First-principles data

Compound & System & Theory & Remark & Result \\
\hline
Br-terminated Si(100)-(2×1) (one Br per dimer atom) & etch step (*Si)2SiBr2 + HCl(g) → (*Si)SiBr2Cl + *SiH (HCl breaking the Si-Si back bond; once the site has reacted with 1 Br2), 1.18 nm² surface cell & rev-vdW-DF2//r2SCAN+rVV10 & r2SCAN+rVV10 missed its lab check on barriers; a barrierless path may exist; a lower path may exist; includes the strain of a crowded layer; one ligand starts as a bridge to another atom & energy barrier from the adsorbed reactants to the transition state 1.90 eV; E(TS) − E(separated reactants) 1.69 eV; backward barrier 1.48 eV \\
SiO$_2$(101) surface (α-cristobalite) bearing 4.9 OH/nm² as single silanols & reaction O-H* + O-ZrCl3* → (O)2ZrCl2* + HCl (later ligand exchange; following O-H* + ZrCl4 → O-ZrCl3* + HCl; the grafted Zr is bonded to one O and one OH of the surface), 1.63 nm² surface cell & ωB97M-V//r2SCAN+rVV10 with a CCSD(T) cluster correction & r2SCAN+rVV10 missed its lab check on barriers & activation energy 0.76 eV; energy barrier of the reverse surface reaction, from adsorbed products 0.24 eV; max(E$_j$ − E$_i$) over all states i and later states j of the reaction path, including the desorbed state 0.76 eV \\
otherwise clean Ge(001)-2×1 with an in-plane strain of −3.0% & reaction SiH2Cl* → SiH2* + Cl* (decomposition of an adsorbed fragment; the group's Cl moves to a surface Ge atom that is three or more bonds from its site, and its Si atom bonds to a surface Ge atom that is two bonds from its site) at the two atoms of one dimer (Ge-SiH2Cl and Ge-Cl), 2.41 nm² surface cell & r2SCAN+rVV10 & this method missed its lab check on barriers; a higher saddle may lie on the way; a state with two lone dangling bonds may have a lower, spin-polarized form; other bonds change too; the reference surface relaxed to a lower form & activation energy 1.20 eV; reverse activation barrier E$_a$(rev) 0.70 eV \\